With HSE06, we obtain for a substitutional Mg impurity at the Si site neighboring a substitutional vanadium impurity at the Si site in 4H-SiC (space group P6₃mc, #186) (ground-state configuration in each charge state) (remark: not checked against measurements) a change in formation energy at a hydrostatic volume change of -1.5% (charge -1, Fermi level at the valence band top) of 208 meV, a change in formation energy at a hydrostatic volume change of +1.5% (charge -1, Fermi level at the valence band top) of -206 meV, a change in formation energy at -2% biaxial strain in the (001) plane (charge -1, Fermi level at the valence band top) of 488 meV, a change in formation energy at +2% biaxial strain in the (001) plane (charge -1, Fermi level at the valence band top) of -706 meV, a change in formation energy at -1% strain under uniaxial stress along [100] in the most favourable orientation (charge -1, Fermi level at the valence band top) of 42 meV and a change in formation energy at +1% strain under uniaxial stress along [100] in the most favourable orientation (charge -1, Fermi level at the valence band top) of -162 meV.

With TASK, we obtain for an interstitial O defect in the near-interface region of an Al₂O₃/4H-SiC(0001) stack (5.0 Å into the 4H-SiC from interface 2 (4H-SiC C face (0001̄) against Al₂O₃), q=+2 bonding 1 C + 2 Si, q=-2 bonding 3 Si) (remark: one site in one model; one charge is only metastable; the same calculation in HSE06 missed its lab check) a transition level above valence band of 4H-SiC (+2/+1) of -0.49 eV and a transition level above valence band of 4H-SiC (+1/0) of -0.22 eV.